Calculated properties

crystal & symmetry & theory & remark & formation enthalpy [eV/atom] \\
\hline
InAl3P3Bi & P3m1 & LAK & - & -0.35 \\
ordered CdS0.8Te0.2 & I-4m2 & PET-OMAD-S (machine-learned potential) & - & -0.56 \\
Hf2NbC2 & R-3m & PET-OMAD-S (machine-learned potential) & - & -0.75 \\
TiV3C4 & Pmm2 & r²SCAN+rVV10 & - & -0.12 \\
Sr2LaSbO6 & C2/m & DFT-LDA & doubtful: it includes the strain energy of another functional's geometry & -2.93 \\
ordered Rb0.5Cs0.5Br & R-3m & hybrid DFT (HSE06) & - & -1.95 \\
HfAuIn & F-43m & DFT (PBEsol) & - & -0.45 \\
ZrIr2Zn & P4/mmm & r²SCAN+SOC & - & -0.71 \\
PbSi7C8 & P-4m2 & optB88-vdW & doubtful: it includes the strain energy of another functional's geometry & 0.01 \\
La3SnP4 & Pm-3m & hybrid DFT (HSE06) & doubtful: it includes the strain energy of another functional's geometry & -1.24 \\
Ta7WN8 & P-3m1 & DFT (PBEsol) & - & -1.04 \\
BaAgP & I4_1md & DFT (r2SCAN) & - & -0.85 \\